Computed values

spin-polarized r2SCAN+rVV10 on geometries relaxed without spin predicts that an orthorhombic (Pca2_1) Hf₀.₅Zr₀.₅O₂(001) ferroelectric capacitor with V(110) electrodes at zero bias (8 cation planes thick, ordered alloy, bcc V strained to fit the film, abrupt single-domain model, polarization counted from cubic fluorite, polarized from bottom to top, with one O moved from the film's outermost layer into the electrode at the bottom interface, one per 79 Å², neutral cell) (remark: the same calculation in r2SCAN+rVV10 missed its lab check) has an O transfer energy from the film into the electrode of 0.85 eV.